Calculated properties

compound  space group  system  lab value  functional  result
ZnGaGeN3  C2221  -  -  DFT-r2SCAN  mass density 6.10 g/cm3; signed distance to the hull of all other phases (positive above) 13 meV atom⁻¹; atomisation energy per atom 4.19 eV atom⁻¹
Na2PdV2O7  C2/c, no. 15  -  -  r2SCAN+rVV10  mass density 4.00 g/cm3; signed distance to the hull of all other phases (positive above) 35 meV atom⁻¹; atomisation energy per atom 5.20 eV atom⁻¹
CaHf5TiTaCo7Sb8  R3m, no. 160  -  -  DFT-r2SCAN  mass density 9.65 g/cm3; signed distance to the hull of all other phases (positive above) 9 meV atom⁻¹; atomisation energy per atom 5.01 eV atom⁻¹; DOS at the Fermi level 0.08 per eV per atom
VBO4  P2/c  -  -  r2SCAN+U  mass density 2.94 g/cm3; signed distance to the hull of all other phases (positive above) 8 meV atom⁻¹
TiVB2  Amm2  -  -  DFT-r2SCAN  mass density 5.14 g/cm3; signed distance to the hull of all other phases (positive above) 17 meV atom⁻¹; atomisation energy per atom 6.33 eV atom⁻¹; DOS at the Fermi level 0.47 per eV per atom
KGeTaO5  C2/c, no. 15  -  -  DFT-r2SCAN  mass density 5.64 g/cm3; signed distance to the hull of all other phases (positive above) 21 meV atom⁻¹; atomisation energy per atom 5.86 eV atom⁻¹
NaAgAs2  Pna21, no. 33  -  -  DFT-r2SCAN  mass density 5.17 g/cm3; signed distance to the hull of all other phases (positive above) 81 meV atom⁻¹; atomisation energy per atom 2.63 eV atom⁻¹
Li2Ag4As2TeS7  Pm  -  -  DFT-r2SCAN  mass density 4.29 g/cm3; atomisation energy per atom 3.08 eV atom⁻¹
TiVO3  R-3  -  -  DFT-r2SCAN  mass density 4.74 g/cm3; signed distance to the hull of all other phases (positive above) -29 meV atom⁻¹; atomisation energy per atom 6.56 eV atom⁻¹
YNi2Si2  I4/mmm, no. 139  -  -  DFT-r2SCAN  mass density 5.89 g/cm3; signed distance to the hull of all other phases (positive above) -60 meV atom⁻¹; atomisation energy per atom 5.43 eV atom⁻¹; DOS at the Fermi level 0.60 per eV per atom
tetradymite-type Bi2Te2Se  R-3m  -  density = 8.08 g/cm³ (kawazulite, calculated from X-ray cell)  r2SCAN+rVV10  mass density 7.56 g/cm3; signed distance to the hull of all other phases (positive above) -12 meV atom⁻¹; atomisation energy per atom 2.91 eV atom⁻¹
TaNbMoB6  P-6m2, no. 187  -  -  DFT-r2SCAN  mass density 8.86 g/cm3; signed distance to the hull of all other phases (positive above) 87 meV atom⁻¹; atomisation energy per atom 6.93 eV atom⁻¹; DOS at the Fermi level 0.32 per eV per atom
gold monosulfide  P21/c, no. 14  -  -  r2SCAN+rVV10  mass density 9.06 g/cm3; signed distance to the hull of all other phases (positive above) 7 meV atom⁻¹; atomisation energy per atom 3.53 eV atom⁻¹
BiAsO3  P21/m  -  -  r2SCAN+D4  mass density 7.82 g/cm3
Y3Te4  R-3m, no. 166  -  -  vdW-DF-cx  mass density 5.82 g/cm3; signed distance to the hull of all other phases (positive above) 93 meV atom⁻¹; DOS at the Fermi level 0.26 per eV per atom
MoSiO4  I41/amd  no spin  -  r2SCAN+U  mass density 4.95 g/cm3